Simulation summary

- CoSi2(111)/wurtzite AlN(000-1) coincidence interface with Si and N terminations respectively, B on a Si site, substitutional solute on the Si sublattice at 0.8 Å from the interfacial plane, 1.10 nm² per solute, 9:13 supercell matching, rotation 13.9°, in-plane strain in AlN of 0.7% and 0.7%: r²SCAN (remark: not checked against measurements; an idealized interface, with no sites tried inside the AlN) energy change on moving the solute from a substitutional site in bulk CoSi2 to the segregation site -1.06 eV
- Al on the Co site at the CSL interface between Si-terminated CoSi2(111) and Si-terminated 3C-SiC(111), solute occupying the most open Co site, one per 1.10 nm², surface cells matched 9:13, rotated by 13.9°, SiC strained 1.5% and 1.5%: r²SCAN (remark: not checked against measurements; an idealized interface, with no sites tried inside the SiC) energy change on moving the solute from a substitutional site in bulk CoSi2 to the segregation site -0.50 eV
- Ni substituting for Co at the coincidence interface of Si-terminated CoSi2(111) with β-Si3N4(0001), most compressed Co site, solute density 1/0.49 nm⁻², coincidence cell 4:1, twist 0°, ε(Si3N4) = -1.2%, -1.2%: r²SCAN (remark: not checked against measurements; an idealized interface, with no sites tried inside the Si3N4; depends on the coverage, as the cell is narrow) energy change on moving the solute from a substitutional site in bulk CoSi2 to the segregation site 0.18 eV
- Mg replacing Si at the coincidence-lattice interface between Si-terminated CoSi2(111) and Ta-terminated TaN(0001) in the WC structure, Γ = 1/0.86 atoms/nm², 7:12 interface supercell, twisted by 10.9°, TaN lattice strained -2.2% and -2.2%: GGA-PBEsol (remark: not checked against measurements; an idealized interface, with no sites tried inside the TaN) ΔE_seg for the lowest-energy segregation site, bulk CoSi2 substitutional reference (negative = attractive) -0.82 eV
- Mn substituted for Si in the [1-10]-tilt Σ9 (221) symmetric grain boundary of fluorite CoSi2, one segregated atom for every 1.27 nm² of boundary: r²SCAN (remark: not checked against measurements; the solute relaxes over 1 Å off that site) ΔE_seg for the lowest-energy segregation site, bulk CoSi2 substitutional reference (negative = attractive) -0.77 eV
- Ta in place of Si at the coincident-lattice interface between the Si-terminated (111) face of CoSi2 and a graphene bilayer, substitutional solute, most open Si site, 1.10 nm² of interface per solute atom, 3:7 commensurate surface cells, in-plane rotation 10.9°, graphene strained 0.1% and 0.1%: r²SCAN+rVV10 (remark: not checked against measurements; an idealized interface, with no sites tried inside the graphene) energy change on moving the solute from a substitutional site in bulk CoSi2 to the segregation site 0.17 eV